amorphous Si3N4 with 4.3 NH2 and 4.3 NH per nm², reaction N-H* + benzaldehyde → N-(benzaldehyde·H)*, 1.16 nm² cell, gas at 10 Pa by transition-state theory on rev-vdW-DF2//r2SCAN+rVV10 (remark: this method missed its lab check on sticking probabilities; its edge-sharing tetrahedra may be unusually reactive; one patch of a glass that a learned potential made; the slab has a lower form) → Arrhenius activation energy referenced to the adsorbed state at 250 °C 0.91 eV, lg(k/s⁻¹) for the reaction starting from the adsorbed state, 250 °C 1.1, lg(k_rev/s⁻¹), T = 250 °C 1.9, log10 of the forward rate per site in s⁻¹ at 250 °C, ignoring the reverse reaction -5.8
clean Cu(111), reaction Hf(NMe2)4 → C8H23HfN4* + H* (by C-H scission; Hf(NMe2)4 = tetrakis(dimethylamido)hafnium) at a full inhibitor layer of methanesulfonic acid (bound by MeSO3H → CH3SO3* + ½ H2; 5.4 per nm²), supercell area 1.48 nm², p_gas = 10 Pa by transition-state theory on rev-vdW-DF2//r2SCAN+rVV10 (remark: not checked against measurements; an inhibitor lifts off the surface, over an unknown barrier; an unconfirmed saddle; includes a rearrangement of the surface; the inhibitors move aside, over an unknown barrier; the reference layer relaxed to a lower form; with estimated vibrations) → Arrhenius activation energy referenced to the adsorbed state at 250 °C 0.90 eV, lg(k/s⁻¹) for the reaction starting from the adsorbed state, 250 °C 1.3, lg(k_rev/s⁻¹), T = 250 °C -3.4, log10 of the reaction probability per surface collision at 250 °C -13.7
a-SiO₂ with a surface OH coverage of 4.1 per nm², reaction O-H* + MoCp2H2 → O-MoH(C5H5)2* + H2 (MoCp2H2 = bis(cyclopentadienyl)dihydridomolybdenum) at a full inhibitor layer of bis(dimethylamino)dimethylsilane (bound by SiMe2(NMe2)2 + H* → SiC4H12N* + C2H7N; 2.1 per nm²), supercell area 1.45 nm², p_gas = 10 Pa by transition-state theory on optB88-vdW//r2SCAN+rVV10 (remark: not checked against measurements; a spectator ligand has slipped on or left its metal; an unconfirmed saddle; one patch of a glass that a learned potential made; the slab has a lower form; with estimated vibrations) → Arrhenius activation energy referenced to the adsorbed state at 250 °C 2.92 eV, lg(k/s⁻¹) for the reaction starting from the adsorbed state, 250 °C -15.4, lg(k_rev/s⁻¹), T = 250 °C -7.7, log10 of the reaction probability per surface collision at 250 °C -23.0
a-HfO₂ with a surface OH coverage of 6.7 per nm², reaction [C4H10O3P]H* + HfI4 → [C4H10O3P]HfI3* + HI at a full inhibitor layer of butylphosphonic acid (bound by BuPO3H2 + OH* → PC4H10O3* + H2O; 3.3 per nm²), supercell area 1.19 nm², p_gas = 10 Pa by transition-state theory on HSE06-D3(BJ)//r2SCAN+rVV10 (remark: not checked against measurements; from a constrained structure, not a true saddle; one patch of a glass that a learned potential made; the top may be a constrained point on the way into the layer; with estimated vibrations) → Arrhenius activation energy referenced to the adsorbed state at 250 °C 0.20 eV, lg(k/s⁻¹) for the reaction starting from the adsorbed state, 250 °C 10.2, lg(k_rev/s⁻¹), T = 250 °C 6.0, log10 of the reaction probability per surface collision at 250 °C -0.7
bare Ru(0001), reaction HfCp(NMe2)3 → C11H22HfN3* + H* (by C-H scission; HfCp(NMe2)3 = (cyclopentadienyl)tris(dimethylamido)hafnium) at a full inhibitor layer of N,N-dimethylaniline (bound by PhNMe2 → C8H10N* + ½ H2; 1.9 per nm²), 1.57 nm² cell, gas at 10 Pa by transition-state theory on r2SCAN+rVV10 (remark: not checked against measurements; with estimated vibrations) → Arrhenius activation energy referenced to the adsorbed state at 250 °C 1.24 eV, log10 of the forward prefactor in s⁻¹ at 250 °C, with the adsorbed state as the initial state 8.4, lg(k/s⁻¹) for the reaction starting from the adsorbed state, 250 °C -3.6, log10 of the reaction probability per surface collision at 250 °C -15.4
clean W(110), reaction MoCp2H2 → MoH(C5H5)2* + H* (MoCp2H2 = bis(cyclopentadienyl)dihydridomolybdenum) at a full inhibitor layer of bis(dimethylamino)dimethylsilane (bound by SiMe2(NMe2)2 → SiC4H12N* + C2H6N*; 1.3 per nm²), less one molecule per cell,, supercell area 1.48 nm², p_gas = 10 Pa by transition-state theory on rev-vdW-DF2//r2SCAN+rVV10 (remark: not checked against measurements; with estimated vibrations) → Arrhenius activation energy referenced to the adsorbed state at 250 °C 0.45 eV, lg(k/s⁻¹) for the reaction starting from the adsorbed state, 250 °C 8.7, lg(k_rev/s⁻¹), T = 250 °C 10.2, log10 of the reaction probability per surface collision at 250 °C 0.0
a-Al₂O₃ with a surface OH coverage of 7.2 per nm², reaction O-H* + Mo(NMe2)4 → O-Mo(NMe2)3* + HNMe2 (Mo(NMe2)4 = tetrakis(dimethylamido)molybdenum) at a full inhibitor layer of (dimethylamino)trimethylsilane (bound by SiMe3(NMe2) + H* → SiC3H9* + C2H7N; 2.7 per nm²), less one molecule per cell,, supercell area 1.11 nm², p_gas = 10 Pa by transition-state theory on rev-vdW-DF2//r2SCAN+rVV10 (remark: not checked against measurements; its electronic state is in doubt; one patch of a glass that a learned potential made; the slab has a lower form; with estimated vibrations) → Arrhenius activation energy referenced to the adsorbed state at 250 °C 1.20 eV, lg(k/s⁻¹) for the reaction starting from the adsorbed state, 250 °C -1.3, lg(k_rev/s⁻¹), T = 250 °C 6.8, log10 of the reaction probability per surface collision at 250 °C -13.6
TiN(111), with a full layer of O in the places of the next N, and H on one O in three, carrying the product of O-H* + RuCp2 → O-Ru(C5H5)* + CpH, reaction Ru(C5H5)* + H2 → RuH* + CpH, supercell area 0.93 nm², p_gas = 10 Pa by transition-state theory on optB88-vdW//r2SCAN+rVV10 (remark: not checked against measurements; a higher saddle may lie on the way; an unconfirmed saddle; its electronic state is in doubt; the saddle covers only an earlier part of the step; with estimated vibrations) → Arrhenius activation energy referenced to the adsorbed state at 250 °C 1.95 eV, lg(k/s⁻¹) for the reaction starting from the adsorbed state, 250 °C -7.1, log10 of the reaction probability per surface collision at 250 °C -26.6
clean Mo(110), reaction MoO2Cl2 → MoO2Cl2* (between the inhibitors) at a full inhibitor layer of trimethoxy(propyl)silane (bound by Si(nPr)(OMe)3 → SiC5H13O2* + CH2O* + ½ H2; 2.0 per nm²), supercell area 1.54 nm², p_gas = 10 Pa by transition-state theory on rev-vdW-DF2//r2SCAN+rVV10 (remark: not checked against measurements; from a constrained structure, not a true saddle; the adsorbed precursor is ionized, so this holds only at about one per cell; the top may be a constrained point on the way into the layer; with estimated vibrations) → Arrhenius activation energy referenced to the adsorbed state at 400 °C 0.22 eV, lg(k/s⁻¹) for the reaction starting from the adsorbed state, 400 °C 10.2